First-principles data

| Crystal | Symmetry | System | Theory | Remark | Result | expt. |
|---|---|---|---|---|---|---|
| HfWO5 (hafnium tungsten oxide) | I4mm, No. 107 | at 6 GPa | HSE06@PBE | - | calculated direct gap Eg,dir 3.391 eV | - |
| PbS (lead sulphide) | - | two-dimensional (2D) nanosheet | HSE06 | - | calculated bandgap energy 2.81 eV | - |
| CrN | I4/mmm | -1.6% uniaxial strain along [110] | revPBE | - | density of states N(E) averaged over approximately EF ± 0.4 eV 0.479 states/eV per atom; maximum local spin moment 2.409 μ_B | unstrained CrN (phase not stated): ordered moment = 2.36 μB (for Cr, 4.2 K, low-temperature distorted phase, neutron diffraction) |
| Pb2SiC | Cm, No. 8 | - | r²SCAN | doubtful | density of states N(E) averaged over approximately EF ± 0.2 eV 0.295 states/eV per atom | - |